Simulation summary

## ordered TaW0.8Mo0.2 (space group P4/mmm), (101) surface plane, 12.6 Å thick
HSE results
E_vac − E_F: 4.00 eV

## Cd5S2Se2Te (space group Cm), (010) surface, 8.6 Å film
SCAN+rVV10 results
valence band maximum below the vacuum level: 5.96 eV